trigonal PbLa2Se3 [P-3m1, No. 164] | SevenNet-0 (machine-learned potential) | lowest zone-center optical phonon frequency (negative if imaginary) 27.85 1/cm
triclinic C8H12O4 [P-1, No. 2] | rVV10 | compression modulus 20 GPa
La2Cu3ZnSn4 [P-4m2], +0.75% biaxial strain in the (001) plane | PBEsol | density of states within about 0.2 eV of the Fermi energy 0.276 states/eV per atom | strain energy 0.813 meV atom⁻¹ | direction-averaged in-plane stress σip (positive for tension) 0.859 GPa
monoclinic NbCrTi4Si2C8 [Pm, No. 6] | PET-OMat-S (machine-learned potential) | ΔHf -0.01 eV/atom
orthorhombic Cs2CaMgAg2S4 [C222, No. 21] | SevenNet-0+D3(BJ) (machine-learned potential) (remark: without LO-TO splitting) | maximum zone-center phonon frequency (no LO-TO splitting) 330 1/cm
tetragonal Ru3Co2 [I4/mmm, No. 139], uniaxial [001] strain of -2.4% | PBEsol (remark: doubtful) | magnetization M 0.49 μB/atom
tetragonal Sn4PbSe5 [I4/m, No. 87], uniaxial [100] strain of +1.2% | r2SCAN | strain energy 1.094 meV atom⁻¹ | uniaxial stress (tension positive) 1.080 GPa
rhombohedral MgZnBi4Se8 [R3m, No. 160] | SOGGA | theoretical band gap 0.36 eV
CdHgSSe [Pmm2] | PBEsol | volume 26.9 Å³ per atom
tetragonal palladium(II) fluoride | LAK (remark: doubtful: a missing or small moment may come from starting with too little spin, or none) | theoretical band gap 0.00 eV
monoclinic BaCaCo2O8 [C2, No. 5], in the BaCaIr2O8 lattice | HSE06 | theoretical band gap 1.16 eV
monoclinic Mg4ZnCdO6 [C2, No. 5], uniaxial [010] strain of +2% | r2SCAN | hole effective mass (harmonic mean over directions) 0.962 m0 | strain energy 3.009 meV atom⁻¹ | uniaxial stress (tension positive) 4.883 GPa
orthorhombic Au6Cu2Zn [Fmmm, No. 69] | HSE06 (remark: doubtful: it relaxed to a cell whose proportions differ from the given one's by over 8%) | ΔHf -0.11 eV/atom
SrBiFeTiO6 [R3] | HSE06 (remark: not the ground state) | G_VRH 59.55 GPa | aggregate Young's modulus Y (VRH) 152.5 GPa | second-order elastic constant C11 255.5 GPa | second-order elastic constant C12 105.2 GPa | second-order elastic constant C13 45.37 GPa | second-order elastic constant C33 176.0 GPa
rhombohedral Ca2Co3Cd [R-3m, No. 166], ↑↑↓ spin order | LDA | magnetization M 0.08 μB/atom
rhombohedral SrCu6F8 [R-3, No. 148], +2.25% (0001) biaxial strain, out-of-plane dimension fixed | PBEsol | strain energy 4.525 meV atom⁻¹ | direction-averaged in-plane stress σip (positive for tension) 3.174 GPa
orthorhombic iridium diboride [Pmmn, No. 59], at 15 gigapascals | PBEsol | theoretical band gap 0.00 eV
orthorhombic TaAu2 [Cmmm, No. 65] | SevenNet-0 (machine-learned potential) | G_VRH 36.13 GPa | aggregate Young's modulus Y (VRH) 101.3 GPa | ν_VRH 0.402 | longitudinal sound speed in the polycrystalline material 3.518 km/s | polycrystalline transverse sound velocity 1.425 km/s | elastic Debye temperature θD 183.7 K
LaNbP2 [R-3m] | PET-MAD-S 1.6 (machine-learned potential) | G_VRH 59.59 GPa | aggregate Young's modulus Y (VRH) 149.8 GPa | second-order elastic constant C11 175.6 GPa | second-order elastic constant C12 52.27 GPa | second-order elastic constant C13 76.76 GPa | second-order elastic constant C33 162.7 GPa
Ba2PtFeZn6 [Fm-3m] | PBEsol+DMFT | largest paramagnetic-state d-shell local moment at long times 0.254 μ_B | max. d-shell μ_inst 1.666 μ_B | quasiparticle mass renormalisation 1.125
tetragonal Cr4ZnGa [P4/nmm, No. 129] | PBEsol (remark: not the ground state; doubtful) | volume 12.2 Å³ per atom
orthorhombic Zr2Ag2In3Sn [Fmmm, No. 69] | PBEsol | volume 20.2 Å³ per atom
Sc3FeN [Pm-3m] | r2SCAN | compression modulus 110 GPa
cubic Ni4AgSe8 [F-43m, No. 216] | r2SCAN | density of states within about 0.4 eV of the Fermi energy 0.546 states/eV per atom
MgLi2TiS4 [I-42m] | PBEsol | compression modulus 41 GPa
cubic K2LaRuO6 [Fm-3m, No. 225] | MACE-MPA-0 (machine-learned potential) | ΔHf -1.87 eV/atom
monoclinic TaW2ReS8 [Cm, No. 8] | r2SCAN+D3(BJ) | distance from sulfur to the closest atom in its first coordination shell 2.385 angstrom | maximum first-shell bond length around sulfur 2.439 angstrom
tetragonal AlGeTaO6 [P42nm, No. 102], uniaxial [001] strain of +1% | HSE06 | theoretical band gap 3.69 eV
alpha-tungsten carbide, uniaxial [11-20] strain of -1.5% | SOGGA | density of states within about 0.2 eV of the Fermi energy 0.139 states/eV per atom | strain energy 4.836 meV atom⁻¹ | uniaxial stress (tension positive) -10.17 GPa
NiPt3Si8 [Pm-3m], +2.4% biaxial strain in the (110) plane | PBEsol | density of states within about 0.4 eV of the Fermi energy 0.355 states/eV per atom | direction-averaged in-plane stress σip (positive for tension) 3.973 GPa
orthorhombic RhC4N2H4Br2 [Cmmm, No. 65] | PBEsol+SOC | magnetization M 0.07 μB/atom
Fe14CoCd [Cmmm], +2.4% biaxial strain in the (001) plane | PBEsol | density of states within about 0.4 eV of the Fermi energy 0.919 states/eV per atom | spin polarization P close to the Fermi level 1.68 % | maximum local spin moment 2.435 μ_B | direction-averaged in-plane stress σip (positive for tension) 6.583 GPa